1. a free-standing (100) film of 6 cation layers cut from cubic (fluorite, Fm-3m) CeO2, with 1 HF taken up on each face per 29 Å² cell: one-shot HSE06 on r2SCAN+rVV10 orbitals and geometries (remark: not checked against measurements; sensitive to the arrangement of H; one-shot gaps come out too wide in this compound; the k-mesh can miss a band edge) average electron affinity (EA) of the top and bottom surfaces 3.68 eV, calculated energy band gap (counting any surface states) 4.43 eV
2. free-standing HfO2 slab (parent phase: tetragonal P42/nmc, orientation: (100), cation layers: 8), indices w.r.t. 3.6×3.6×5.2 Å cell, O swapped for 2 F on both sides, 1× per side per 37 Å²: r2SCAN+rVV10 (remark: not checked against measurements; it may have no barrier to the lower form; only metastable; the k-mesh can miss a band edge) χ (bulk CBM, two-surface average) 3.21 eV